DFT results

## LuYCl<sub>6</sub> (No. 174)
r2SCAN meta-GGA results
a: 7.870 Å
c-axis lattice parameter: 3.737 Å

## orthorhombic PtSi (Pnma), Sb substituting for Si, 6.25% Sb
GGA-PBE results
average DOS within approximately ±0.4 eV of the Fermi level: 0.275 states/eV per atom

## ordered SbOBr<sub>0.5</sub>I<sub>0.5</sub> (No. 99)
DFT-LDA results
conduction-band effective mass: 0.33 m_e

## NbSnS2Se2 (P3m1), Fe substituting for Nb, 1 in 4
MACE-MPA-0 (machine-learned potential) results
remark: doubtful: it includes the strain energy of another functional's geometry
substitution energy E<sub>sub</sub>: 1.89 eV